Calculated properties

| compound | symmetry | system | functional | remark | result |
|---|---|---|---|---|---|
| β-Si3N4(0001) with 6.0 NH2 and 6.0 NH per nm² | - | band of the antisymmetric Si-N stretch of NH bonded to two Si (one mode per cell) at the reacting site after the step N-H* + SiPh(OMe)3 → N-SiPh(OMe)2* + MeOH, 1.5 nm² cell | r2SCAN+rVV10 | such values missed their lab check in r2SCAN+rVV10; the product may have lower forms | harm. freq. 991 cm^-1 |
| SiO<sub>2</sub>(101) (α-cristobalite, 4.9 single silanols/nm²) | - | band of the Hf-O stretch of OH bonded to Hf (mixed with the bend of OH bonded to Hf; the lower in wavenumber of 2 such; 2 modes per cell) at the reacting site before the step Hf-O-H* + HfCl4 → Hf-O-HfCl3* + HCl (earlier: HfCl4 binds at O-H and loses Cl as HCl, then H2O replaces the grafted group's Cl with OH, releasing HCl (three times)), 1.6 nm² supercell | PBEsol | such values missed their lab check in r2SCAN+rVV10 | harmonic freq. (intensity-weighted avg.) 531 cm^-1 |
| wurtzite GaN | P63mc | Sc on Ga's site next to interstitial N, charge +1, Cs symmetry, local vibrational mode: the 2nd highest of 2, in a phonon gap | HSE06 at r2SCAN's lattice | its lab check passed, but had no case like this | harm. freq. 384 cm^-1 |
| hydroxylated monoclinic HfO<sub>2</sub>(001) (bridging OH density 7.6 nm⁻²) | - | band of the antisymmetric Hf-O stretch of OH bonded to two Hf (3 modes per cell) at the reacting site before the step O-H* + (O)2HfCl2* → (O)3HfCl* + HCl (earlier: HfCl4 binds at O-H and loses Cl as HCl, then the grafted group loses Cl as HCl to another O-H; one surface proton had also moved), 1.1 nm² supercell | rev-vdW-DF2 | such values missed their lab check in r2SCAN+rVV10; less sure, as it couples to atoms that were held | harmonic freq. (intensity-weighted avg.) 528 cm^-1 |
| otherwise H-saturated Si(110) surface | - | loss peak (mostly the Si-H stretch of SiH bonded to three Si) in the infrared difference spectrum (after less before, reacting groups only, field normal to the surface, 20 cm-1 line width) of the step Ge2H6(g) → GeH3* + GeH3* (at two bonded surface atoms (bare Si and bare Ge)), 1.3 nm² supercell | r2SCAN+rVV10 | the product may have lower forms | harm. freq. 2140 cm^-1 |
| (2×2)-O/Ru(0001), 0.25 ML in hcp hollow sites | - | band of the antisymmetric deformation of CH3 bonded to N (mixed with the umbrella of CH3 bonded to N; the 3rd highest in wavenumber of 3 such; one mode per cell) at the reacting site after the step SiMe3(NMe2) → SiMe3* + NMe2*, 1.0 nm² supercell | r2SCAN+rVV10 | such values missed their lab check in r2SCAN+rVV10; the product may have lower forms | harm. freq. 1342 cm^-1; harmonic vibrational frequency upon H-to-D isotopic substitution 972 cm^-1 |
| beta-Ga2O3 | C2/m | Ca on Ga's site next to N on O's site, charge +3, at a 6-fold site of Ga and a 3-fold site of O, C1 symmetry, local vibrational mode: the highest of 2 | r2SCAN | its lab check passed, but had no case like this | harm. freq. 1080 cm^-1; harmonic LVM frequency (defect nitrogen as ¹⁵N instead of ¹⁴N) 1059 cm^-1 |
| bare molybdenum (110) substrate | - | band of the Ti-Cl stretch of Cl bonded to Mo and Ti (one mode per cell) at the reacting site before the step TiCl2* → TiCl* + Cl* (earlier: TiCl4 dissociates at its bond to Cl, then the fragment gives Cl to the face), 1.1 nm² supercell | r2SCAN+rVV10 | such values missed their lab check in r2SCAN+rVV10 | harm. freq. 364 cm^-1 |
| bare iridium (111) substrate | - | band of the scissor of CH2 bonded to C and Ir (one mode per cell) at the reacting site before the step ZnEt* → Zn* + Et* (earlier: ZnEt2 dissociates at its bond to Et), 1.0 nm² supercell | rev-vdW-DF2 | such values missed their lab check in r2SCAN+rVV10 | harm. freq. 1384 cm^-1 |